Cs2Pb2I2Cl3Br [Amm2] / DFT-HSE06 / calculated smallest direct gap 2.384 eV
lutetium niobate (LuNbO4) [Pban] / DFT-PBEsol / volume 11.5 Å³/atom
SrSb2SnO6 [R3], +3% uniaxial strain along [0001] / DFT-PBEsol / volume 17.4 Å³/atom
LaPdHgGa2 intermetallic [I-4m2] / SevenNet-l3i5 (machine-learned potential) / volume 21.3 Å³/atom
SnSi3O8 [C2/m] / DFT (LDA) / volume 8.7 Å³/atom
epsilon-dititanium nitride [P42/mnm] / DFT-HSE06 / lowest optical phonon at the zone centre (negative if imaginary) 72.24 cm⁻¹
MoPtNi2 [I-4m2] / DFT-r2SCAN / density of states within about 0.2 eV of the Fermi level 0.751 states/eV per atom / mean Fermi velocity 3.190 10⁵ m/s / Drude plasma energy (mean over directions) 4.245 eV / Drude plasma energy (in the basal plane) 4.866 eV / Drude plasma energy (along c) 2.588 eV / resistivity times mean free path, ρλ (mean over directions) 9.990 10⁻¹⁶ Ω m²
Ta2V3C2N3 [P-6m2] / DFT-HSE06 / calculated band gap 0.00 eV
Sc3MnIn2 intermetallic [P4/mmm] / DFT-r2SCAN (remark: doubtful; without LO-TO splitting) / highest zone-center phonon frequency 207 cm-1
Hf2MoAu intermetallic [P4/mmm] / DFT-HSE06 / formation energy -0.35 eV/atom
MgTaVO2F8 [Cm] / r2SCAN+D3(BJ) / density 3.833 g/cm³ / mean distance to the nearest neighbour 1.816 Å / lattice constant a 8.735 Å / lattice constant b 6.534 Å / β of the conventional cell 117.7 ° / mean distance from the Ta site to its first shell of neighbours 1.710 Å
LiScCu4 intermetallic [F-43m] / BEEF-vdW / formation energy -0.16 eV/atom
zirconium titanium vanadium arsenide Zr4Ti3VAs4 [C2/m] / DFT-PBEsol / density of states within about 0.4 eV of the Fermi level 0.568 states/eV per atom / shear modulus (Hill average) 80.40 GPa / Young's modulus (Hill average) 205.4 GPa / highest zone-centre vibration of the computed cell 354.3 cm⁻¹ / energy of mixing from ZrTiAs and ZrVAs in the I4/mmm structure -2.249 meV/atom / Poisson's ratio (Hill average) 0.278
scandium silver sulfide ScAgS2 [C2] / PET-OMat-S+D3(BJ) (machine-learned potential) / volume 19.1 Å³/atom
SrSbBiO6 [P312], +3% strain along [11-20], no Poisson relaxation / DFT-PBEsol / energy relative to the unstrained cell 8.063 meV/atom / uniaxial stress, positive in tension 5.556 GPa
BiSbOS2 [P4/nmm], (001) plane strained biaxially by -1.5% / SevenNet-l3i5+D3(BJ) (machine-learned potential) (remark: without LO-TO splitting) / highest zone-center phonon frequency 510 cm-1
Ti2Nb2Ru intermetallic [R-3m] / HISS / calculated band gap 0.00 eV
ReRh2 [Immm] / DFT-r2SCAN / formation energy -0.14 eV/atom
Pb3ZnSe2Te2 [R-3m], using the Pb3CdSe2Te2 cell parameters / HSE03 / calculated band gap 0.51 eV
gold scandium oxide AuScO2 [R-3m] / DFT-PBEsol / formation energy -2.26 eV/atom
hafnium tantalum vanadium carbide Hf2TaVC4 [Cmmm], using the Hf2TaNbC4 cell parameters / DFT-r2SCAN / calculated band gap 0.00 eV
La2Ag2SiGa [P3m1] / PET-OMat-S (machine-learned potential) (remark: without LO-TO splitting) / highest zone-center phonon frequency 244 cm-1
GeZr2S3Se3 [P3m1] / TASK / calculated band gap 0.56 eV
MgS [P42/mnm], -2% biaxial strain in the (110) plane / DFT-PBEsol / lowest optical phonon at the zone centre (negative if imaginary) 30.77 cm⁻¹